At the DFT-r2SCAN level, Ni$_7$Mn$_3$Ge$_2$ (I4/mmm) shows a ħω_p (intraband, unscreened) of 4.36 eV, a minimum unscreened ħω_p over polarizations of 3.89 eV, a lowest plasmon frequency of 17.22 eV, a plasmonic FOM (−Re ε/Im ε) at 633 nm of 0.02, a solar-weighted absorptance of an optically thick sample of 39 % and a visible light transmission (VLT) through a 10 nm film of 22 %.
According to DFT-r2SCAN, ZrMo3B2C2 (Amm2) has a ħω_p (intraband, unscreened) of 4.38 eV, a minimum unscreened ħω_p over polarizations of 2.41 eV, a lowest plasmon frequency of 23.46 eV, a solar-weighted absorptance of an optically thick sample of 42 %, a visible light transmission (VLT) through a 10 nm film of 21 % and a spectral width of the hyperbolic regime of 0.00 eV.
According to DFT-r2SCAN, AgPt$_3$Y$_2$Ge$_4$ (P$\bar{4}$m2) has a ħω_p (intraband, unscreened) of 5.15 eV, a minimum unscreened ħω_p over polarizations of 4.35 eV, a lowest plasmon frequency of 15.45 eV, a plasmonic FOM (−Re ε/Im ε) at 633 nm of 0.30, a solar-weighted absorptance of an optically thick sample of 42 % and a visible light transmission (VLT) through a 10 nm film of 39 %.
According to DFT-r2SCAN, AgIrSr$_2$C (P4/mmm) has a ħω_p (intraband, unscreened) of 4.26 eV, a minimum unscreened ħω_p over polarizations of 2.13 eV, a lowest plasmon frequency of 12.74 eV, a solar-weighted absorptance of an optically thick sample of 49 %, a visible light transmission (VLT) through a 10 nm film of 39 % and a spectral width of the hyperbolic regime of 0.43 eV.
According to r2SCAN+rVV10, La$_4$Sr$_2$Sb$_3$O$_2$ (I4/mmm) has a ħω_p (intraband, unscreened) of 2.37 eV, a minimum unscreened ħω_p over polarizations of 0.28 eV, a lowest plasmon frequency of 12.25 eV, a solar-weighted absorptance of an optically thick sample of 65 %, a visible light transmission (VLT) through a 10 nm film of 58 % and a spectral width of the hyperbolic regime of 0.04 eV.
According to DFT-r2SCAN, TiNb7 (I4/mmm) has a ħω_p (intraband, unscreened) of 6.50 eV, a minimum unscreened ħω_p over polarizations of 5.92 eV, a lowest plasmon frequency of 10.51 eV, a plasmonic FOM (−Re ε/Im ε) at 633 nm of 0.22, a solar-weighted absorptance of an optically thick sample of 30 % and a visible light transmission (VLT) through a 10 nm film of 25 %.
At the DFT-r2SCAN level, Ni$_8$HfSc$_3$ (R3m) shows a ħω_p (intraband, unscreened) of 2.90 eV, a minimum unscreened ħω_p over polarizations of 2.60 eV, a lowest plasmon frequency of 9.96 eV, a plasmonic FOM (−Re ε/Im ε) at 633 nm of 0.86, a solar-weighted absorptance of an optically thick sample of 34 % and a visible light transmission (VLT) through a 10 nm film of 22 %.
According to DFT-r2SCAN, CaScNi2Al4 (Amm2) has a ħω_p (intraband, unscreened) of 4.06 eV, a minimum unscreened ħω_p over polarizations of 3.48 eV, a lowest plasmon frequency of 14.57 eV, a solar-weighted absorptance of an optically thick sample of 42 %, a visible light transmission (VLT) through a 10 nm film of 25 % and a spectral width of the hyperbolic regime of 0.00 eV.
At the DFT-r2SCAN level, Zr2PdAl3 (R-3m) shows a ħω_p (intraband, unscreened) of 3.80 eV, a minimum unscreened ħω_p over polarizations of 3.75 eV, a lowest plasmon frequency of 16.59 eV, a plasmonic FOM (−Re ε/Im ε) at 633 nm of 0.09, a solar-weighted absorptance of an optically thick sample of 43 % and a visible light transmission (VLT) through a 10 nm film of 27 %.
At the DFT-r2SCAN level, Ca2AgAl (P4/mmm) shows a ħω_p (intraband, unscreened) of 5.72 eV, a minimum unscreened ħω_p over polarizations of 5.51 eV, a lowest plasmon frequency of 10.65 eV, a plasmonic FOM (−Re ε/Im ε) at 633 nm of 0.22, a solar-weighted absorptance of an optically thick sample of 35 % and a visible light transmission (VLT) through a 10 nm film of 41 %.
According to DFT-r2SCAN, RhCaB$_4$ (Cmmm) has a ħω_p (intraband, unscreened) of 2.89 eV, a minimum unscreened ħω_p over polarizations of 2.68 eV, a lowest plasmon frequency of 19.64 eV, a solar-weighted absorptance of an optically thick sample of 57 %, a visible light transmission (VLT) through a 10 nm film of 29 % and a spectral width of the hyperbolic regime of 0.00 eV.
According to DFT-r2SCAN, Ga$_2$Zn$_4$Ca$_3$ (C2/m) has a ħω_p (intraband, unscreened) of 4.48 eV, a minimum unscreened ħω_p over polarizations of 3.66 eV, a lowest plasmon frequency of 12.35 eV, a plasmonic FOM (−Re ε/Im ε) at 633 nm of 0.90, a solar-weighted absorptance of an optically thick sample of 32 % and a visible light transmission (VLT) through a 10 nm film of 36 %.
At the DFT-r2SCAN level, NiSr$_2$Si$_3$ (Pmm2) shows a ħω_p (intraband, unscreened) of 3.37 eV, a minimum unscreened ħω_p over polarizations of 2.44 eV, a lowest plasmon frequency of 13.23 eV, a solar-weighted absorptance of an optically thick sample of 57 %, a visible light transmission (VLT) through a 10 nm film of 40 % and a spectral width of the hyperbolic regime of 0.00 eV.
According to DFT-r2SCAN, Ta3VB8 (P6/mmm) has a ħω_p (intraband, unscreened) of 6.74 eV, a minimum unscreened ħω_p over polarizations of 6.30 eV, a plasmonic FOM (−Re ε/Im ε) at 633 nm of 0.90, a solar-weighted absorptance of an optically thick sample of 25 %, a visible light transmission (VLT) through a 10 nm film of 25 % and a spectral width of the hyperbolic regime of 0.00 eV.
According to DFT-r2SCAN, Sn$_4$In$_3$Ag$_2$ (C2/m) has a ħω_p (intraband, unscreened) of 6.40 eV, a minimum unscreened ħω_p over polarizations of 5.74 eV, a lowest plasmon frequency of 12.05 eV, a plasmonic FOM (−Re ε/Im ε) at 633 nm of 1.2, a solar-weighted absorptance of an optically thick sample of 18 % and a visible light transmission (VLT) through a 10 nm film of 16 %.
At the DFT-r2SCAN level, PtZrHf$_2$ (P4/mmm) shows a ħω_p (intraband, unscreened) of 4.24 eV, a minimum unscreened ħω_p over polarizations of 3.63 eV, a lowest plasmon frequency of 12.96 eV, a plasmonic FOM (−Re ε/Im ε) at 633 nm of 0.41, a solar-weighted absorptance of an optically thick sample of 37 % and a visible light transmission (VLT) through a 10 nm film of 21 %.
According to DFT-r2SCAN, In$_4$TiSc$_3$ (P4/mmm) has a ħω_p (intraband, unscreened) of 3.72 eV, a minimum unscreened ħω_p over polarizations of 2.36 eV, a lowest plasmon frequency of 12.91 eV, a solar-weighted absorptance of an optically thick sample of 48 %, a visible light transmission (VLT) through a 10 nm film of 27 % and a spectral width of the hyperbolic regime of 0.00 eV.
At the DFT-r2SCAN level, Pt$_9$PdNb$_2$ (P4/mmm) shows a ħω_p (intraband, unscreened) of 3.54 eV, a minimum unscreened ħω_p over polarizations of 2.45 eV, a plasmonic FOM (−Re ε/Im ε) at 633 nm of 0.08, a solar-weighted absorptance of an optically thick sample of 35 %, a visible light transmission (VLT) through a 10 nm film of 12 % and a spectral width of the hyperbolic regime of 0.00 eV.
At the DFT-r2SCAN level, Sn$_4$Au$_3$PdSr$_2$ (P$\bar{4}$m2) shows a ħω_p (intraband, unscreened) of 5.08 eV, a minimum unscreened ħω_p over polarizations of 3.95 eV, a lowest plasmon frequency of 11.88 eV, a plasmonic FOM (−Re ε/Im ε) at 633 nm of 0.57, a solar-weighted absorptance of an optically thick sample of 37 % and a visible light transmission (VLT) through a 10 nm film of 39 %.
At the DFT-r2SCAN level, NbZr$_2$Ge$_2$ (P4/mbm) shows a ħω_p (intraband, unscreened) of 3.49 eV, a minimum unscreened ħω_p over polarizations of 3.27 eV, a lowest plasmon frequency of 18.33 eV, a solar-weighted absorptance of an optically thick sample of 48 %, a visible light transmission (VLT) through a 10 nm film of 29 % and a spectral width of the hyperbolic regime of 0.00 eV.
According to DFT-r2SCAN, Ag$_5$ScY$_4$ (P4/mmm) has a ħω_p (intraband, unscreened) of 4.69 eV, a minimum unscreened ħω_p over polarizations of 4.04 eV, a lowest plasmon frequency of 11.33 eV, a plasmonic FOM (−Re ε/Im ε) at 633 nm of 0.56, a solar-weighted absorptance of an optically thick sample of 39 % and a visible light transmission (VLT) through a 10 nm film of 52 %.
According to r2SCAN+rVV10, SnTe$_5$ (C2/m) has a ħω_p (intraband, unscreened) of 1.70 eV, a minimum unscreened ħω_p over polarizations of 1.57 eV, a lowest plasmon frequency of 16.51 eV, a solar-weighted absorptance of an optically thick sample of 46 %, a visible light transmission (VLT) through a 10 nm film of 15 % and a spectral width of the hyperbolic regime of 0.00 eV.
At the r2SCAN+rVV10 level, TaHfTe$_4$ (P2/m) shows a ħω_p (intraband, unscreened) of 3.57 eV, a minimum unscreened ħω_p over polarizations of 1.02 eV, a lowest plasmon frequency of 17.82 eV, a solar-weighted absorptance of an optically thick sample of 58 %, a visible light transmission (VLT) through a 10 nm film of 62 % and a spectral width of the hyperbolic regime of 0.39 eV.
At the DFT-r2SCAN level, In$_3$Hf$_{12}$Mg (P4/mmm) shows a ħω_p (intraband, unscreened) of 2.72 eV, a minimum unscreened ħω_p over polarizations of 2.66 eV, a lowest plasmon frequency of 14.36 eV, a plasmonic FOM (−Re ε/Im ε) at 633 nm of 0.22, a solar-weighted absorptance of an optically thick sample of 38 % and a visible light transmission (VLT) through a 10 nm film of 22 %.
At the DFT-r2SCAN level, ZrMg (P$\bar{3}$m1) shows a ħω_p (intraband, unscreened) of 3.57 eV, a minimum unscreened ħω_p over polarizations of 3.05 eV, a lowest plasmon frequency of 14.31 eV, a plasmonic FOM (−Re ε/Im ε) at 633 nm of 0.49, a solar-weighted absorptance of an optically thick sample of 34 % and a visible light transmission (VLT) through a 10 nm film of 23 %.
At the DFT-r2SCAN level, Cu9Ga2Al (P4/mmm) shows a ħω_p (intraband, unscreened) of 8.44 eV, a minimum unscreened ħω_p over polarizations of 8.33 eV, a lowest plasmon frequency of 16.49 eV, a plasmonic FOM (−Re ε/Im ε) at 633 nm of 1.1, a solar-weighted absorptance of an optically thick sample of 21 % and a visible light transmission (VLT) through a 10 nm film of 37 %.
At the DFT-r2SCAN level, Sc$_2$YCa (P4mm) shows a ħω_p (intraband, unscreened) of 1.91 eV, a minimum unscreened ħω_p over polarizations of 1.27 eV, a lowest plasmon frequency of 11.51 eV, a plasmonic FOM (−Re ε/Im ε) at 633 nm of 0.35, a solar-weighted absorptance of an optically thick sample of 43 % and a visible light transmission (VLT) through a 10 nm film of 35 %.
According to DFT-r2SCAN, SnHf$_2$Sc (Cmcm) has a ħω_p (intraband, unscreened) of 2.06 eV, a minimum unscreened ħω_p over polarizations of 1.02 eV, a lowest plasmon frequency of 15.57 eV, a solar-weighted absorptance of an optically thick sample of 46 %, a visible light transmission (VLT) through a 10 nm film of 24 % and a spectral width of the hyperbolic regime of 0.00 eV.
According to DFT-r2SCAN, Sn$_4$Pd$_4$Sc$_3$ (Immm) has a ħω_p (intraband, unscreened) of 2.91 eV, a minimum unscreened ħω_p over polarizations of 2.41 eV, a lowest plasmon frequency of 13.25 eV, a solar-weighted absorptance of an optically thick sample of 47 %, a visible light transmission (VLT) through a 10 nm film of 24 % and a spectral width of the hyperbolic regime of 0.00 eV.
According to DFT-r2SCAN, Ga$_2$Pt$_4$La$_3$ (C2/m) has a ħω_p (intraband, unscreened) of 3.47 eV, a minimum unscreened ħω_p over polarizations of 2.61 eV, a lowest plasmon frequency of 12.29 eV, a plasmonic FOM (−Re ε/Im ε) at 633 nm of 0.25, a solar-weighted absorptance of an optically thick sample of 43 % and a visible light transmission (VLT) through a 10 nm film of 34 %.
At the r2SCAN+rVV10 level, ZnY$_8$P$_3$Te$_4$ (R$\bar{3}$m) shows a ħω_p (intraband, unscreened) of 2.38 eV, a lowest plasmon frequency of 15.97 eV, a solar-weighted absorptance of an optically thick sample of 61 %, a visible light transmission (VLT) through a 10 nm film of 57 %, a spectral width of the hyperbolic regime of 0.00 eV and a ⟨ε$_2$^inter⟩ (800–2500 nm) of 19.
At the DFT-r2SCAN level, Zr$_2$Hf$_3$Mg$_2$ (Cmmm) shows a ħω_p (intraband, unscreened) of 3.55 eV, a minimum unscreened ħω_p over polarizations of 2.67 eV, a lowest plasmon frequency of 14.48 eV, a plasmonic FOM (−Re ε/Im ε) at 633 nm of 0.40, a solar-weighted absorptance of an optically thick sample of 35 % and a visible light transmission (VLT) through a 10 nm film of 23 %.